(112̄0) As2 Pt1 Rb4 surface (space group R3̄m), 5.8 Å slab; r2SCAN meta-GGA; surface energy: 0.22 J/m²